Computed values

Y7ScO12 (space group Pm) by LDA (remark: doubtful: it includes the strain energy of another functional's geometry) → heat of formation -3.82 eV atom⁻¹
Nb2Rh2InSb (110) (space group I-42d), 8.7 Å film by rVV10 (remark: doubtful: it includes the strain energy of another functional's geometry) → surface energy σ 1.92 J/m^2
LaCu6Si2 (space group P4/mmm) by GGA-PBEsol → density of states within about 0.4 eV of the Fermi energy 0.368 states/eV per atom, GH 64.05 GPa, Hill-averaged Young's modulus 165.2 GPa, C11 232.9 GPa, C12 48.51 GPa, C13 103.9 GPa
LiFeCl4 (space group I-4) by SCAN+rVV10 → total magnetic moment per atom 0.83 Bohr magnetons per atom
ordered In0.5Ga0.5Te (space group P3m1) by B1WC → calculated largest gap near EF 0.976 eV, calculated gap between the highest occupied and lowest unoccupied levels 0.976 eV
ZrRuSb (space group F-43m) by HISS → density of states within about 0.4 eV of the Fermi energy 0.920 states/eV per atom
La4Ni3Sb8 (space group P-4m2), neutral vacancy on the Ni sublattice (site 2 of 3), 30-atom cell, from the pure elements by HSE06 (remark: doubtful: it includes the strain energy of another functional's geometry) → energy of formation 0.45 eV
CaRuBN (100) (space group P4/nmm), 7.1 Å film by optB86b-vdW (remark: doubtful: it includes the strain energy of another functional's geometry) → surface energy σ 1.92 J/m^2
ZrCoSi3 (100) (space group Cmmm), 3.8 Å film by GGA-PBEsol → total magnetic moment per atom 0.12 Bohr magnetons per atom
Ni3P, (001) film, about 10 Å thick, with Cu for the outermost Ni by HSE06 → work function φ 3.63 eV
Ga3P2As (space group Cc) by r²SCAN → a 6.761 angstrom, lattice parameter b 11.71 angstrom, lattice parameter c 6.760 angstrom
V3C (100) (space group Pmmn), 10.4 Å film by r²SCAN → density of states within about 0.2 eV of the Fermi energy 1.029 states/eV per atom
B1 NpTe (110), 8.6 Å film by r²SCAN+SOC → total magnetic moment per atom 2.22 Bohr magnetons per atom
VMo4 (100) (space group C2/m), 6.3 Å film by HSE06 → work function φ 4.02 eV
In3PAs2 (space group P-3m1) by HISS → density of states within about 0.4 eV of the Fermi energy 0.372 states/eV per atom
Sc3AgAu2Al3 (space group P31c) by HISS (remark: doubtful) → alloy formation enthalpy from the P-62c parent compounds ScAuAl and ScAgAl -2.824 meV/atom